epsilon-Tm2S3 by r2SCAN => formation energy per atom -2.39 eV atom⁻¹
ThTi2H6 [Imm2] by r2SCAN => mass per unit volume 6.80 g cm⁻³, decomposition energy ΔE_d (compound minus competing phases) 42 meV/atom, atomisation energy per atom 3.77 eV atom⁻¹, DOS at E_F 0.37 per eV per atom
cubic Cs1 F3 Rb3 [Pm-3m, cubic] by r2SCAN => mean atomic volume 29.1 Å³ per atom
monoclinic Na1 Se4 Sn2 Y1 [C2/m, monoclinic] by HSEsol => magnetization M 0.00 μB per atom
hexagonal Fe3 Hf2 Mn1 [P63/mmc, hexagonal], transition: Curie by PBE force theorem => θ_CW (magnetic force theorem) 958 K, spin-wave bandwidth (magnetic force theorem) 489 meV, coefficient D of the long-wavelength magnon dispersion ħω ≈ Dq² from the force theorem 291 meV Å²
triclinic I2 Si1 [P-1, triclinic] by r2SCAN+rVV10 => calculated bandgap energy 0.66 eV
orthorhombic Al7 Fe5 Lu1 [Imm2, orthorhombic] by r2SCAN => formation energy per atom -0.36 eV atom⁻¹
tetragonal Al5 Ni2 Sc1 [I4/mmm, tetragonal] by r2SCAN => formation energy per atom -0.57 eV atom⁻¹
orthorhombic B4 Tb1 V1 [Cmmm, orthorhombic] by PBE => incompressibility 208 GPa
BF3 [P212121] by r2SCAN+D4 => decomposition energy ΔE_d (compound minus competing phases) -554 meV/atom
cubic Cr4 Cu1 In1 S8 [F-43m, cubic] by r2SCAN => net magnetization per magnetic atom after relaxation of the spin directions 0.00 μ_B
LiMnAs [P4/nmm] by PBE => magnetization M 0.00 μB per atom